YSc2InN4 in Pmm2
functional: optPBE-vdW
ΔHf: -1.42 eV/atom

NbWVC3 in Amm2
functional: DFT (r2SCAN)
ΔHf: -0.18 eV/atom

SnBiTe3 in R-3
functional: SCAN+rVV10
ΔHf: -0.11 eV/atom

CdZn8 in I4/mmm
functional: MACE-MPA-0 (machine-learned potential)
ΔHf: 0.04 eV/atom

TlNiF6 in R-3
functional: DFT-PBEsol
ΔHf: -1.65 eV/atom

Si7C5 in P31m
functional: DFT (r2SCAN)
ΔHf: -0.08 eV/atom

HfZr2N in C2
functional: OFR2
ΔHf: -1.07 eV/atom

ordered Cs3AuI1.5Br0.5 in C2
functional: hybrid DFT (HSE06)
ΔHf: -1.29 eV/atom